{"compound": "intermetallic ReOs7", "space_group": "P-6m2", "method": "WC", "remark": "doubtful: it includes the strain energy of another functional's geometry", "alloy formation energy referenced to the P63/mmc phases of rhenium and osmium [meV/atom]": -42.26}